First-principles data

1. freestanding ZrO2 membrane with (100) faces and 6 cation layers, derived from the monoclinic P21/c polymorph, each surface carrying 1 added NH3 per 28 Å²: one-shot HSE06 on r2SCAN+rVV10 orbitals and geometries (remark: not checked against measurements; sensitive to the arrangement of H; the k-mesh can miss a band edge) VBM depth below the mean vacuum level of the two faces 6.27 eV, electron affinity χ (two-surface average) 1.20 eV, computed band gap (counting any surface states) 5.07 eV